Calculated properties

| crystal | space group | system | method | result |
|---|---|---|---|---|
| NbS2 | - | 2D slab | DFT (r2SCAN) | mean distance to the nearest neighbour 2.478 Å; height between the outermost atoms 3.100 Å; lattice constant a 3.349 Å; mean distance from the S site to its 3 nearest neighbours 2.478 Å |
| In2HfTaSi2 | No. 164 | in the In2HfZrSi2 lattice | DFT-PBE | mean distance to the nearest neighbour 2.808 Å; mean distance from the Ta site to its 14 nearest neighbours 3.077 Å |
| zinc-blende AlN | - | +2.25% biaxial strain parallel to (111), zero out-of-plane strain | DFT-PBEsol | mean distance to the nearest neighbour 1.910 Å; shortest distance from N to its first shell of neighbours 1.910 Å; longest distance from N to its first shell of neighbours 1.929 Å |
| ZrHfO4 | P-4m2 | on the lattice of ZrTiO4 | DFT-PBEsol | mean distance to the nearest neighbour 2.048 Å; mean distance from the Hf site to its 4 nearest neighbours 2.042 Å |
| SnGe5Se2Te4 | No. 8 | [001] axis strained by +2%, remaining dimensions unchanged | DFT-PBE | mean distance to the nearest neighbour 2.765 Å; shortest distance from Sn to its first shell of neighbours 2.849 Å; longest distance from Sn to its first shell of neighbours 3.335 Å |
| BaCaF2Cl2 | No. 166 | in the BaSrF2Cl2 lattice | DFT-PBE | mean distance to the nearest neighbour 2.813 Å; mean distance from the Ca site to its 6 nearest neighbours 2.611 Å |
| CuSi4 | Ccce | on the lattice of AuSi4 | DFT-PBEsol | mean distance to the nearest neighbour 2.475 Å; mean distance from the Cu site to its 8 nearest neighbours 2.504 Å |
| Mg7V | No. 139 | +2.4% biaxial strain parallel to (110), zero out-of-plane strain | DFT-PBE | mean distance to the nearest neighbour 3.147 Å; shortest distance from Mg to its first shell of neighbours 3.147 Å; longest distance from Mg to its first shell of neighbours 3.185 Å |
| ordered Na0.25Li1.75O | No. 215 | [110], [001] shear strain component = +1.5% | DFT-PBE | mean distance to the nearest neighbour 2.029 Å; shortest distance from Na to its first shell of neighbours 2.164 Å; longest distance from Na to its first shell of neighbours 2.392 Å |
| ThO2 | No. 225 | +2% biaxial strain parallel to (001), zero out-of-plane strain | DFT (r2SCAN) | mean distance to the nearest neighbour 2.458 Å; shortest distance from Th to its first shell of neighbours 2.458 Å; longest distance from Th to its first shell of neighbours 2.458 Å |
| AgGaSeTe | R3m | on the lattice of InGaSeTe | r2SCAN+D3(BJ) | mean distance to the nearest neighbour 2.588 Å; mean distance from the Ag site to its 4 nearest neighbours 2.661 Å |
| Pt5B4 | No. 194 | in the Rh5B4 lattice | DFT-PBEsol | mean distance to the nearest neighbour 2.103 Å; mean distance from the Pt site to its first shell of neighbours 2.171 Å |